Computed values

* Cl6 Na2 Sb1 Tl1 (space group #146): r2SCAN+rVV10 elastic constant (C11) 26.8 GPa, elastic constant (C12) 19.7 GPa, elastic constant (C13) 16.5 GPa, elastic constant (C33) 24.9 GPa, elastic constant (C44) 8.3 GPa, elastic constant (C14) -1.1 GPa